Calculated properties

compound & case & theory & remark & net Mo deposition per ALD cycle at 200 °C [atoms/nm²] & net Mo deposition per ALD cycle at 300 °C [atoms/nm²] & net Mo deposition per ALD cycle at 400 °C [atoms/nm²] \\
\hline
thermal ALD of Mo on Mo(110) from Mo((CH3)3CN)2(N(CH3)2)2, then Zn(C2H5)2 & doses: 10 Pa for 2 s then 100 Pa for 10 s, with 5 s purges & a mean-field microkinetic model on optB88-vdW//rev-vdW-DF2 (worse than guessing on published processes) & this model missed its lab check; the model has no sink for the precursor's carbon, so any that stays limits growth; no growth of Mo, with solid C favoured; that may be false, as this functional puts deposition too far uphill & 0.00 & 0.00 & 0.00 \\